Simulation summary

Si (silicon) (space group #227), ordered alloy with Se substituting for 1 of 16 Si atoms, neutral Si15Se supercell, space group F-43m, uniaxial tension along [111], all other stress components relaxed by DFT-r2SCAN => relative change in volume ΔV/V0 under 1% tensile strain 0.4 %, relative change in volume ΔV/V0 under 2.5% tensile strain 1.1 %, relative change in volume ΔV/V0 under 3.1% tensile strain 1.5 %, relative change in volume ΔV/V0 under 3.8% tensile strain 1.8 %, relative change in volume ΔV/V0 under 4.1% tensile strain 2.0 %
cubic GaAs (gallium(III) arsenide) (space group #216), under (001)[100] shear, all other stress components relaxed by DFT-r2SCAN => change in volume when sheared to 35% strain -1.7 %